First-principles data

A neutral vacancy on the selenium sublattice (site 3 of 3) in Cd₂SeTe (space group P3m1) (36-site supercell) was studied in PBE, where its average outward displacement of the defect's nearest neighbors equals 0.022 angstrom and its largest displacement of a host atom equals 0.859 angstrom.
Within PBE, neutral titanium on the niobium site in TiNbCN (space group P4/mmm) (32-site supercell) is found to have an average outward displacement of the defect's nearest neighbors of -0.026 angstrom and a largest displacement of a host atom of 0.028 angstrom.